Calculated properties

a free-standing (110) film of 6 cation layers cut from tetragonal (P42/nmc) ZrO2, indexed on a 3.6 × 3.6 × 5.2 Å cell, with 2 × (O replaced by 2 F) on each face per 26 Å² cell; HSE06 on r2SCAN+rVV10 geometries (remark: not checked against measurements; it may have no barrier to the lower form; only metastable; the k-mesh can miss a band edge); electron affinity from the bulk band edge for the surface with the higher vacuum level: 3.38 eV; electron affinity E_vac − EC (bulk EC, lower of the two faces' vacuum levels): 3.25 eV
slab model of the tetragonal HfO₂ (110) surface (P42/nmc, free-standing, 6 cation layers), symmetry-constrained bare 2×1 slab, indexed to a 3.6 × 3.6 × 5.2 Å cell; HSE06 on r2SCAN+rVV10 geometries (remark: not checked against measurements; keeps its phase only while its symmetry is held; the k-mesh can miss a band edge); bulk-referenced electron affinity (average of the two surfaces): 2.80 eV
a free-standing (110) film of 6 cation layers cut from tetragonal (P42/nmc) Hf0.5Zr0.5O2, indexed on a 3.6 × 3.6 × 5.2 Å cell, Hf and Zr in alternate planes, with 2 × (O added as a peroxide) on each face per 26 Å² cell; HSE06 on r2SCAN+rVV10 geometries (remark: not checked against measurements; it may have no barrier to the lower form; only metastable; the k-mesh can miss a band edge); bulk-referenced electron affinity (average of the two surfaces): 4.52 eV